DFT results

When an ordered monolayer of the carboxylic acid C19H38O2 (R-COOH → RCOO* + ½ H2, R = octadecyl) on bare WC(0001), ending in W (5.47 molecules/nm², 2 per cell) is calculated with rev-vdW-DF2 (remark: this kind of calculation missed its lab check; such tilts were far too large; a carboxylate has bent over, and binds through its carbon too), the mean tilt of the tails from the surface normal is 27.5 degrees.
When an ordered monolayer of the carboxylic acid C9H18O2 (R-COOH → RCOO* + H*, R = octyl, H* on a surface anion) on pristine (100) face of MgO (3.25 molecules/nm², 2 per cell) is calculated with rev-vdW-DF2 (remark: this kind of calculation missed its lab check; such tilts were far too large), the mean tilt of the tails from the surface normal is 54.5 degrees.